Computed values

## α-aluminium oxide, interstitial tantalum atom (Ta_i), charge 0, spin 1/2, about C1 symmetry, nucleus: O with 3 Al at 1.83 to 1.93 Å and 1 Ta at 2.16 Å, 2.16 Å from the atom with the most spin
DD-PBE0 on HSE06 geometries results
isotropic ¹⁷O HFCC: -1.51 MHz
¹⁷O anisotropic HFCC A_aniso (A∥ = A_iso + 2A_aniso): -4.60 MHz
electric quadrupole interaction constant eQV_zz/h of O-17: -1.83 MHz
spin-up minus spin-down electron count in the atom's Voronoi cell: 0.050 electrons

## baddeleyite-type hafnium dioxide, zirconium-yttrium pair (Zr_Hf–Y_Hf), charge 0, spin 1/2, about C1 symmetry, nucleus: O with 3 Hf at 2.04 to 2.16 Å, 2.74 Å from the atom with the most spin
HSE results
isotropic ¹⁷O HFCC: -10.9 MHz
¹⁷O anisotropic HFCC A_aniso (A∥ = A_iso + 2A_aniso): -10.9 MHz
electric quadrupole interaction constant eQV_zz/h of O-17: -1.37 MHz
electric field gradient asymmetry parameter: 0.81
spin-up minus spin-down electron count in the atom's Voronoi cell: 0.062 electrons
l = 0 projected spin population in the atom's PAW sphere: 0.002 electrons

## monoclinic zirconium oxide [P21/c, #14], hydrogen-tantalum pair (H_i–Ta_Zr), charge +1, spin 1/2, about C1 symmetry, nucleus: O with 1 H at 1.92 Å, 1 Ta at 2.06 Å and 2 Zr at 2.10 to 2.17 Å, 2.06 Å from the atom with the most spin
PBEsol on HSE06 geometries results
remark: this charge is never the stable one
isotropic ¹⁷O HFCC: 4.06 MHz
¹⁷O anisotropic HFCC A_aniso (A∥ = A_iso + 2A_aniso): -2.20 MHz
electric quadrupole interaction constant eQV_zz/h of O-17: -1.57 MHz
spin-up minus spin-down electron count in the atom's Voronoi cell: 0.034 electrons